| Compound | Space group | Case | Functional | Remark | Result |
|---|---|---|---|---|---|
| the aqueous cleavage of the Si-O bond of Si(OH)3-OGe(OH)3 (a cluster model of SiGe's oxide) by HF with H3O⁺ | - | 3 further explicit waters, etchant at 1 mol/L, its parts already together, associative path | ωB97M-V/C-PCM//B3LYP-D4 | this method missed its lab check | G_rel of the reactant complex (RC) at 25 °C, with the infinitely separated reactants set to zero 20.9 kJ/mol; free energy of TS1 (Si–F formation with H transfer) relative to the isolated reactants at 25 °C 67.1 kJ/mol; G(first intermediate, adduct) − G(separated reactants) at 25 °C 35.5 kJ/mol; relative Gibbs energy of the adduct INT2 (25 °C, separated reactants as zero) 16.0 kJ/mol; G(TS3, Si-O breaking) − ΣG(isolated reactants) at 25 °C 29.8 kJ/mol; ΔG of the product complex vs. separated reactants (25 °C) 5.8 kJ/mol |
| Si–N bond-breaking step in wet etching of silicon nitride by aqueous HF (SiF-NH at one corner of a Si4(NH)6 cage cluster, H at the others) | - | extra explicit waters: 3, etchant: 1 M, mechanism: associative | ωB97M-V/C-PCM//B3LYP-D4 | this method missed its lab check; the change with temperature is unreliable; ωB97M-V's Si-N barriers are far below those from measured etch rates | base-10 logarithm of the per-bond Eyring rate in s⁻¹ at 80 °C and an etchant concentration of 1 mol L⁻¹ 5.5 |
| a-Si3N4 with 4.3 NH2/nm² and 4.3 NH/nm² | - | reaction [C2H3O2]* + TiCl4 → Cl* + [C2H3O2]TiCl3 at a full inhibitor layer of acetic acid (bound by AcOH + NH2* → C2H3O2* + NH3; 4.3 per nm²), less one molecule per cell,, 1.16 nm² surface unit cell | r2SCAN+rVV10 | one patch of a glass that a learned potential made; the slab has a lower form | q_Bader of the reacting Si atom at the transition state 3.08 e; q_Bader of the reacting O atom at the transition state -1.30 e; q_Bader of the reacting Ti atom at the transition state 2.12 e; q_Bader of the reacting Cl atom at the transition state -0.69 e |
| SH⁻ + Bi(SH)2 fragmentation channel in DEA to gaseous Bi(SH)3 | - | - | CCSD(T)//ωB97X-D3(BJ) | not checked against measurements | reaction threshold energy from thermochemistry at 0 K 0.02 eV |
| V2N | P-31m | migration of the tungsten interstitial | r²SCAN | - | Bader atomic charge of tungsten in the transition-state configuration -0.37 e; local magnetic moment on W in the transition state 0.0 μ_B; saddle-point relaxation volume 18.9 Å³; minimum W-N distance at the transition state 2.18 angstrom; minimum W-V distance at the transition state 2.33 angstrom |
| gas-phase dissociative electron attachment e⁻ + AuMe(CNMe) → Au(CNMe) + CH3⁻ | - | CNMe: methyl isocyanide | ωB97M-V//ωB97X-D3(BJ) | not checked against measurements | reaction threshold energy from thermochemistry at 0 K 3.43 eV |
| atomic Co adsorbed on Si-terminated CoSi2(111) precovered with 2.7 Co per nm² | - | 1.12 nm² surface supercell | optB88-vdW//rev-vdW-DF2 | the same calculation in rev-vdW-DF2 missed its lab check on clean surfaces | formation energy with respect to Co(s) 0.07 eV; shift in adsorption energy vs. the clean surface (positive if weaker) 0.28 eV |
| InGaZnO4 quenched into the amorphous state at 270 K ps⁻¹ | - | Ga atom (bonded to 5 O; 3.07 Å from the defect) at interstitial H (charge +1; as a hydroxyl; nearest metals Ga at 2.4 Å, In at 2.6 Å, In at 2.8 Å, Zn at 2.9 Å and Ga at 3.1 Å) | HSE06 on r2SCAN geometries | such values missed their lab check; a learned potential made the glass | ⁷¹Ga quadrupole coupling C_Q (eQV_zz/h) -17.2 MHz |
| hydroxylated (-111) face of monoclinic-phase ZrO2 bearing 4.5 bridging OH groups per square nanometer | - | surface Zr atom (bonded to 6 O, and to Cl of the adsorbate; 1.6 Å below the adsorbate-free surface's top heavy atom) beside reacted Cl2 (split into Cl (on Zr) and ClHO (with OH from the slab, on Zr)), areal coverage of 0.75 per square nanometer | PBEsol ΔSCF on r2SCAN+rVV10 geometries | its lab check passed, but had no case like this; its calibration, in a metal, may not carry over; other products may be lower; less sure for a transition metal in a compound | Zr 3d5/2 XPS binding energy referred to the vacuum level of the surface before adsorption and calibrated to a single measured peak 185.50 eV |
| SiO2 glass with six Si atoms per OH group (represented by Si36O75H6) | - | reaction Si-O + H2O → Si-OH + H-O of one molecule with one Si-O bond, for one representative 1.61 Å Si–O bond, attacked Si coordinated by 4 O, leaving O by 2 Si, Si–O–Si angle 171° | rev-vdW-DF2 on r2SCAN+rVV10 geometries | the same calculation in r2SCAN+rVV10 missed its lab check on reaction energies; the glass is a bond-switching model | energy of the product minus that of the free molecule plus the empty glass -0.06 eV |
| isolated Cd atom on suspended single-layer h-BN containing a hexavacancy (one hexagonal ring removed) | - | - | RPBE on r2SCAN+rVV10 geometries | the same calculation in r2SCAN+rVV10 missed its lab check | −ΔE_ads at the most stable site, relative to the free atom 1.49 eV; ΔE_min (ref. adatom on pristine sheet) -1.61 eV |
| tetragonal HfH2 | - | at the r2SCAN equilibrium geometry | HSE06 + Boltzmann transport with a constant relaxation time | the same calculation in r2SCAN missed its lab check on Hall coefficients for a constant mean free path | ordinary low-field Hall coefficient RH for B ∥ a at 295 K (negative for electrons) -5.75 ×10⁻¹⁰ m³/C; weak-field ordinary Hall constant at 295 K for a c-axis field (positive if hole-like) -11.3 ×10⁻¹⁰ m³/C; direction-averaged initial slope dρ_H/dB of the ordinary Hall resistivity at 295 K (negative if electron-like) -7.61 ×10⁻¹⁰ m³/C |
| O(2×2)/Ru(0001) surface with hcp-site O at 1/4 ML coverage | - | C atom (in C6H18HfN3; bonded to 3 H and N; one of 6 alike) of the adsorbed product of the step Hf(NMe2)4 → Hf(NMe2)3* + NMe2*, areal coverage of 0.99 per square nanometer | r2SCAN ΔSCF on r2SCAN+rVV10 geometries | not checked against measurements; the product may have lower forms | BE(C 1s) + Φ(adsorbate-free surface) − BE(C 1s, C bonded to 3 H and N in Hf(NMe2)4 gas) -0.57 eV; initial-state shift ΔE_init(C 1s) relative to C bonded to 3 H and N in a free Hf(NMe2)4 molecule, corrected by adding the work function of the slab without adsorbate 1.33 eV; final-state (screening) part of the C 1s shift (relative to C bonded to 3 H and N in gaseous Hf(NMe2)4, after adding the adsorbate-free surface's work function) -1.90 eV |
| (101) face of α-cristobalite (SiO2) bearing 4.9 NH2 groups per square nanometer | - | (dimethylamino)trimethylsilane adsorbed, 1.63 nm² surface unit cell | r2SCAN+rVV10 | the slab has a lower form; the surface is metastable, as it has a lower form | nearest-neighbour distance from the molecule's N to surface H 2.05 angstrom; total Bader charge of the adsorbed molecule 0.02 e |
| a shorted capacitor of polar (Pca21) Hf0.5Zr0.5O2 (001) between Mo(110) electrodes | - | 8 cation planes thick, ordered alloy, bcc Mo strained to fit the film, abrupt single-domain model, polarization counted from cubic fluorite, with 1/2 O added for each outermost cation at its top interface, at the top electrode | PBEsol with a finer k-mesh on r2SCAN+rVV10 geometries | the same calculation in r2SCAN+rVV10 missed its lab check; includes any change in the interface's bonding | electron barrier with polarization pointing away from the electrode minus that with it pointing toward the electrode -0.10 eV |
| monoclinic HfO2 | P21/c | carbon substitutional on oxygen (C_O), charge -1, spin 1/2, on the O site with 4 Hf at a mean 2.20 Å, about C1 symmetry, nucleus: O with 4 Hf at 2.15 to 2.22 Å, 2.69 Å from the atom with the most spin | r2SCAN on HSE06 geometries | this charge is never the stable one; in a test radical the isotropic part was over 25% off the all-electron value | isotropic part of the ¹⁷O hyperfine tensor -11.8 MHz; anisotropic part b of the ¹⁷O hyperfine interaction (A∥ = a_iso + 2b) -5.22 MHz |